First-principles data

crystal	space group	functional	remark	volume [Å³/atom]
HfTa$_2$W$_3$	Amm2	PET-MAD-S 1.6 (machine-learned potential)	-	17.3
TiVMoTe$_6$	Cm	r2SCAN+rVV10	-	26.0
GeSnS4	I-4	PET-MAD-S 1.6 (machine-learned potential)	-	26.3
SrRhCl$_6$	R$\bar{3}$m	r²SCAN	doubtful: it relaxed to a cell whose proportions differ from the given one's by over 8%	25.1
Ti$_4$BC$_3$	Cm	r²SCAN	-	9.8
Cd2Zn	C2/m	GGA-PBEsol	-	19.1
KHI$_2$	I4/mcm	SevenNet-0 (machine-learned potential)	-	38.9
Lu2In2GaN5	R-3m	r²SCAN	-	12.3
LaZn5P	P4/mmm	GGA-PBEsol	-	19.3
Co$_2$ZnPb	Immm	HSE06	doubtful: this method may have relaxed the cell to another structure than the given one	17.5
ScInZnSe$_3$	Cmcm	r2SCANh	-	24.9
ordered In$_{0.5}$Sc$_{0.5}$N	I$\bar{4}$2d	MS1	-	15.3